| crystal | symmetry | theory | result |
|---|---|---|---|
| Ba2YF7 | Pnma | r2SCAN shifted to the HSE06 gap | refractive index at long wavelengths 1.45; electronic permittivity 2.11; refractive index at 589 nm 1.46; birefringence at long wavelengths 0.020; birefringence at 589 nm 0.021; Abbe number 89 |
| La4Ti9Si4O30 | C2/m | HSE06 | calculated gap of one spin 4.66 eV |
| KAg2LaCl6 | R3 | r2SCAN with spin–orbit coupling | valence spin splitting 7 meV; conduction spin splitting 0.00 meV |
| Ni2TiSi | Cmcm | r²SCAN | formation energy -0.66 eV/atom |
| C5H9NO2 | P2_12_12_1 | r2SCAN+rVV10 | electrons per atom (filled shells, N 2p) 4.2; band centre from the valence band top (filled shells, N 2p) -5.20 eV |
| CsSr2Br5 | Immm | r2SCAN+rVV10 | formation energy -2.33 eV/atom |
| Ca4AsP2 | I-42d | r²SCAN | reflectance (450 nm) 32 %; reflectance (550 nm) 20 %; reflectance (633 nm) 14 %; reflectance (650 nm) 13 % |
| Sc4Pd2PtAu | R-3m | r²SCAN | electrons per atom (filled shells, Au 5d) 9.6; band centre from the Fermi level (filled shells, Au 5d) -5.45 eV |